Simulation summary

O-site vacancy in an amorphous InGaZnO4 model cooled at 3 K/ps, 168-atom sample no. 3 | r2SCAN (remark: a learned potential made the glass; not checked against measurements; the RPA puts such levels lower in energy) | energy of the conduction band minimum relative to the (+2/0) transition level, between each charge state's most favourable site: -0.29 eV